Computed values

- FeTa2S6 [P-3]: r²SCAN formation enthalpy -0.77 eV atom⁻¹
- tetragonal Tl2HgF6 [P4mm]: r²SCAN formation enthalpy -1.84 eV atom⁻¹
- monoclinic Hg3Ti5O12 [P2]: GGA-PBE formation enthalpy -2.29 eV atom⁻¹
- Ti2MnFeCo4 [R3m]: r²SCAN formation enthalpy -0.25 eV atom⁻¹
- monoclinic Cs6Cu3Cl10 [C2]: r2SCAN+rVV10 formation enthalpy -1.74 eV atom⁻¹
- orthorhombic Li4SiS4 (lithium orthothiosilicate) [Pnma]: r²SCAN formation enthalpy -1.34 eV atom⁻¹
- rhombohedral Mg2PI [R-3m]: r2SCAN+rVV10 formation enthalpy -0.90 eV atom⁻¹
- SrGeO3 [P212121]: r²SCAN formation enthalpy -2.48 eV atom⁻¹
- CsLi2Mn3Sn3 [Cmmm]: r²SCAN formation enthalpy 0.42 eV atom⁻¹
- CrWCl6 [Cm]: r²SCAN formation enthalpy -1.25 eV atom⁻¹
- orthorhombic Li2TiO3 (lithium metatitanate) [Cmc2_1]: HSE formation enthalpy -2.70 eV atom⁻¹; vs experiment: Li2TiO3 (C2/c): formation enthalpy -1670.7 kJ/mol (298.15 K)
- tetragonal La2MgZn2 [P4/mbm]: r²SCAN formation enthalpy -0.26 eV atom⁻¹
- monoclinic NaSbS2 (sodium metathioantimonite) [P2/c]: GGA-PBE formation enthalpy -0.66 eV atom⁻¹
- hexagonal Zr6RuCdZn [P-6]: r²SCAN formation enthalpy -0.21 eV atom⁻¹
- D03 Fe3Co [Fm-3m]: GGA-PBE formation enthalpy -0.04 eV atom⁻¹
- trigonal BaRh2As2 [P3_221]: r²SCAN formation enthalpy -0.89 eV atom⁻¹
- hexagonal Cs5PtCl3 [P-62m]: HSEsol formation enthalpy -1.31 eV atom⁻¹
- tetragonal Eu2CrO4 [I4/mmm]: r2SCAN+rVV10 formation enthalpy -3.10 eV atom⁻¹
- tetragonal YMnAl [P4_122]: r²SCAN formation enthalpy -0.38 eV atom⁻¹
- hexagonal RaCrO3 [P6_3/mmc]: r2SCAN+U formation enthalpy -2.52 eV atom⁻¹
- Li2Mn3B2O7 [Cc]: r²SCAN formation enthalpy -2.23 eV atom⁻¹
- orthorhombic Na3NiO3 [Cmc2_1]: r²SCAN formation enthalpy -1.38 eV atom⁻¹
- orthorhombic Na2HfO3 (sodium hafnate) [Immm]: HSE formation enthalpy -2.61 eV atom⁻¹
- orthorhombic K4Au2Te [Cmmm]: r²SCAN formation enthalpy -0.65 eV atom⁻¹
- monoclinic HgAu2Se2 [C2/c]: r2SCAN+rVV10 formation enthalpy -0.10 eV atom⁻¹
- RbLaF4 [Pnma]: HSE formation enthalpy -3.86 eV atom⁻¹
- Ti3NH4 [R-3m]: r²SCAN formation enthalpy -0.90 eV atom⁻¹
- tetragonal Sr2CaTeO6 [I4/m]: r²SCAN formation enthalpy -2.61 eV atom⁻¹
- orthorhombic GdRu2Si [Cmcm]: r²SCAN formation enthalpy -0.64 eV atom⁻¹
- trigonal Sm2Rh11 [P-3m1]: GGA-PBE formation enthalpy -0.24 eV atom⁻¹
- cubic PaUPt2 [F-43m]: r²SCAN formation enthalpy -0.87 eV atom⁻¹
- NaMo6S8 [R-3]: r²SCAN formation enthalpy -0.89 eV atom⁻¹